Computed values

Within r²SCAN, GaTa2 [I4/mcm, tetragonal] is found to have a misfit strain for the best simple lattice match to ZnO(0001) of 9.8 %.